Computed values

* Cu6Ag2Ge in Imm2: HSE06 formation energy from the elements 0.06 eV per atom
* ZnCd4S2Te3 in R3m, no. 160: r²SCAN formation energy from the elements -0.63 eV per atom
* Zn2Ba2SiGe in P-6m2, no. 187: mBEEF formation energy from the elements -0.47 eV per atom
* Zr3TaSi4 in Pm: PBEsol formation energy from the elements -0.88 eV per atom
* Al2Ga5As4Sb3 in R3m, no. 160: PBEsol formation energy from the elements -0.21 eV per atom
* BaPtZn in P63/mmc: r²SCAN+D3(BJ) formation energy from the elements -0.70 eV per atom
* Hf3Ru4Si in Im-3m, no. 229: PBEsol formation energy from the elements -0.77 eV per atom
* CsLi2TeI in I4mm: PET-OMAD-S (machine-learned potential) formation energy from the elements -1.24 eV per atom
* Ir3RuSc4 in I4/mmm, no. 139: vdW-DF (remark: doubtful: it includes the strain energy of another functional's geometry) formation energy from the elements -1.04 eV per atom
* Rh6Li3Si2Ge in Immm, no. 71: r²SCAN formation energy from the elements -0.81 eV per atom
* Al3PtHf3Si2 in P-62m, no. 189: r²SCAN formation energy from the elements -0.76 eV per atom
* Zr3ScN4 in Cmmm, no. 65: PET-OMat-S (machine-learned potential) formation energy from the elements -1.88 eV per atom
* La2Pd2GaAs in P-6m2: r²SCAN formation energy from the elements -1.11 eV per atom
* Al3Ga3N4As2 in P3m1, no. 156: PBEsol formation energy from the elements -0.42 eV per atom
* Li2InGaSe4 in I-42m: r²SCAN formation energy from the elements -1.04 eV per atom
* AlZnCuPd in F-43m, no. 216: LDA formation energy from the elements -0.47 eV per atom
* AlSiP in R3m, no. 160: WC (remark: doubtful: it includes the strain energy of another functional's geometry) formation energy from the elements -0.34 eV per atom
* ordered ZnSe0.4Te0.6 in R3m, no. 160: PET-OMAD-S+D3(BJ) (machine-learned potential) formation energy from the elements -0.41 eV per atom
* ordered Cs2Se0.5Te0.5 in R-3m, no. 166: PBEsol formation energy from the elements -1.06 eV per atom
* TaKAs2 in I-42d, no. 122: LDA formation energy from the elements -0.09 eV per atom
* RuAgLiH6 in P-6m2, no. 187: SCAN (remark: doubtful: it includes the strain energy of another functional's geometry) formation energy from the elements 0.18 eV per atom
* TiZr2Te2 in Cmcm, no. 63: optB88-vdW (remark: doubtful: it includes the strain energy of another functional's geometry) formation energy from the elements -0.61 eV per atom
* Co2ZrHfAs2 in P-4m2, no. 115: PBEsol formation energy from the elements -0.90 eV per atom
* Pt2Se2ClF3 in P1: vdW-DF3-opt1 formation energy from the elements -0.94 eV per atom